{"formula": "WF₆ on clean TiN(100)", "case": "not dissociated, surface concentration 0.86E14 cm-2", "xc": "r2SCAN+rVV10", "net Bader charge on the adsorbate [e]": -1.37, "work function change on adsorption [eV]": 2.04}
{"formula": "wurtzite AlN", "sg": "P6₃mc, No. 186", "case": "point defect Zn_Al, ground-state structure at each charge state q", "xc": "HSE06", "remark": "not checked against measurements", "transition level above valence band (+1/0) [eV]": 0.13, "pressure coefficient of the transition level's height above the valence band (+1/0) [meV/GPa]": -3, "pressure coefficient of the transition level's depth below the conduction band (+1/0) [meV/GPa]": 47}
{"formula": "BPSG (Si₂₈B₆P₄O₇₅ model, Si:B:P = 14:3:2)", "case": "reaction P=O + HF → P(F)-OH of one molecule with one P=O bond, at one 1.46 Å bond picked for a low transition state and for a low product, with the attacked P bonded to 4 O, and the double bond's O to 1 P", "xc": "PBE0-D3(BJ) on r2SCAN+rVV10 geometries", "remark": "the glass is a bond-switching model", "calculated gap of the cell at Γ (before the molecule comes) [eV]": 7.63, "calculated gap of the cell at Γ (with the molecule beside it, before it reacts) [eV]": 7.75, "calculated gap of the cell at Γ (in the product) [eV]": 7.91}
{"formula": "(0001) face of 4H-SiC with a single hydrogen atom on every outermost silicon", "case": "bis(cyclopentadienyl)ruthenium adsorbed, A = 0.98 nm² per cell", "xc": "transition-state theory on r2SCAN+rVV10", "remark": "not checked against measurements; on the hexagonally stacked one of this polytype's two terraces", "log10 of the rate constant of molecular desorption in s⁻¹ (150 °C)": 12.6}
{"formula": "gaseous TeF6", "case": "name: tellurium hexafluoride", "xc": "PBE0-D3(BJ)//ωB97X-D3(BJ)", "remark": "this method's mean absolute error is over its lab check's limit", "adiabatic electron affinity [eV]": 3.28}
{"formula": "unimolecular decomposition of SnF₃Cl(g) to SnF₃(g) and Cl(g)", "xc": "ωB97M-V//ωB97X-D3(BJ)", "remark": "not checked against measurements", "bond dissociation energy at 0 K [eV]": 3.55}
{"formula": "rhombohedral ZnInGaO₄", "sg": "R3m, No. 160", "case": "point defect As_Zn, ordered host, defect in charge state +3", "xc": "r2SCAN", "displacement of As from the lattice site [Å]": 0.14}
{"formula": "bare Cu(111) vs. a-HfO₂ (6.7 OH/nm²)", "case": "initial uptake of (cyclopentadienyl)trimethoxohafnium after the inhibitor bis(dimethylamino)dimethylsilane (100 Pa; a full layer wherever it stays), precursor pressure at the surface 10 Pa", "xc": "transition-state theory on rev-vdW-DF2//r2SCAN+rVV10 (no better than guessing on published processes)", "remark": "this method missed its lab check on sticking probabilities; first steps on ideal surfaces, not a film's selectivity; one patch of a glass that a learned potential made; the limits are for a further step that takes 1 s or no time; this approach missed its lab check on selectivity; uptake on HfO2 is rough", "lower limit of log10 of the uptake rate on Cu(111) over that on HfO2 (150 °C)": 6.4, "lower limit of log10 of the uptake rate on Cu(111) over that on HfO2 (250 °C)": 3.7, "lower limit of log10 of the uptake rate on Cu(111) over that on HfO2 (350 °C)": 2.0, "upper limit of log10 of the uptake rate on Cu(111) over that on HfO2 (150 °C)": 7.6, "upper limit of log10 of the uptake rate on Cu(111) over that on HfO2 (250 °C)": 6.8, "upper limit of log10 of the uptake rate on Cu(111) over that on HfO2 (350 °C)": 6.2}
{"formula": "cerium-doped ZrO₂, antipolar orthorhombic phase (Pbca), dopant concentration 6.25% of cation sites", "case": "epitaxially strained to the (111) plane of the polar phase at -2% biaxial strain, in its own lowest-energy orientation, single Zr₃₀Ce₂O₆₄ SQS", "xc": "HSE06 on r2SCAN+rVV10 geometries", "remark": "not checked against measurements", "highest filled level relative to the polar Pca21 film's (aligned at the anions) [eV]": -0.13, "lowest empty level relative to the polar Pca21 film's (aligned at the anions) [eV]": 0.05}
{"formula": "electron-impact ion-pair formation from gas-phase AsO₂Br giving AsOBr⁺ and O⁻", "xc": "r2SCAN-D4//ωB97X-D3(BJ)", "remark": "not checked against measurements", "thermochemical threshold energy at 0 K [eV]": 11.83}
{"formula": "reaction Ni(CH2CHCH2)(Cp)* → Ni(CH2CHCH)(Cp)* + H* on Si-terminated NiSi2(111)", "xc": "r2SCAN+rVV10//rev-vdW-DF2", "remark": "the same calculation in rev-vdW-DF2 missed its lab check", "activation barrier from the adsorbed reactant [eV]": 1.35, "energy of the transition state relative to the gas-phase reactant [eV]": -0.59}
{"formula": "12-formula-unit anatase TiO₂ cell containing 2 Nd_Ti and 1 oxygen vacancy (V_O)", "case": "lowest-energy config. found, stress = 0, SG P1, ideal anatase axes, a ≤ b, single domain, const. strain, T = 0 K", "xc": "LDA", "remark": "the same calculation in r2SCAN+rVV10 missed its lab check; the anatase cell is partly reconstructed", "mean static permittivity": 24.2, "static permittivity along a": 27.1, "static permittivity along b": 24.7, "static permittivity along c": 20.7}
{"formula": "the reaction Ta((CH3)3CN)(NH3)* → Ta(NH3)* + (CH3)3CN* on N-terminated ε-TaN(10-11)", "xc": "harmonic transition-state theory on r2SCAN+rVV10//rev-vdW-DF2", "remark": "the same calculation in rev-vdW-DF2 missed its lab check on barriers; the saddle has no imaginary mode on a rigid slab", "log10 of the forward rate constant in s⁻¹ (200 °C)": 2.6, "log10 of the forward rate constant in s⁻¹ (300 °C)": 4.3, "log10 of the forward rate constant in s⁻¹ (400 °C)": 5.6, "log10 of the backward rate constant in s⁻¹ (300 °C, per site at unit coverages)": 4.3}
{"formula": "solid Fe(tBu-amd)2", "case": "molecular crystal, space group Aea2, 2 formula units per primitive cell", "xc": "r2SCAN-D4//rev-vdW-DF2", "remark": "the same calculation in rev-vdW-DF2 missed its lab check on differences between like compounds; melting and decomposition are ignored; this method overstates metal-organics' vapor pressures, on average over tenfold; a very soft mode may overstate the entropy and pressure", "log10 of the vapor pressure in Pa (25 °C)": 0.0, "log10 of the vapor pressure in Pa (50 °C)": 1.6, "log10 of the vapor pressure in Pa (100 °C)": 4.0, "log10 of the vapor pressure in Pa (150 °C)": 5.9, "sublimation temperature at a vapor pressure of 1 Torr [K]": 333}
{"formula": "pair of neutral Si and Y atoms in vacuum", "case": "lowest-energy state found, with respect to the isolated atoms", "xc": "scalar-relativistic MP2", "remark": "not checked against measurements; less sure, as one determinant describes the pair poorly", "interaction energy (1.5 Å apart) [eV]": 13.11, "interaction energy (1.6 Å apart) [eV]": 8.169}
{"formula": "beta-Si3N4", "sg": "P63/m", "case": "interstitial As, charge +2, 1 unpaired electron, no free-carrier scattering, 1e20 defects/cm³, averaged over directions", "xc": "HSE06 (partly with r2SCAN force constants) + T-matrix and Boltzmann transport", "remark": "the same calculation in r2SCAN missed its lab check on dopants that give free carriers; the defect's scattering is probably a little low; leaves out scattering by the defect's spin or reorientation; this method makes the pure crystal's conductivity far too high; rough, as an atom is too loosely held to be harmonic", "lattice thermal conductivity at 300 K (with only the defect's force-constant change, as if it had no mass) [W/(m K)]": 120}